First-principles data

RPBE//rev-vdW-DF2 gives Rh(acac)3* ⟶ Rh(CH3C(O)CHC(CH2)O)(acac)2* + H* over Rh(211) at a precoverage of 5.6 Al nm⁻² (1.78 nm² cell, acac: acetylacetonate) an E_TS − E(gas-phase reactant) of 0.76 eV and a change in transition-state energy from the clean surface, with both energies relative to the gas of -0.58 eV.
optB88-vdW//rev-vdW-DF2 predicts that the reaction NH3* → NH2* + H* on Ir(111) precovered with 1.9 (Cp) per nm² (1.61 nm² cell) (remark: the same calculation in rev-vdW-DF2 missed its lab check on clean surfaces' barriers; the layer has a lower arrangement that the search missed; any barrier to entering the layer is left out) has an E_TS − E(gas-phase reactant) of 0.21 eV.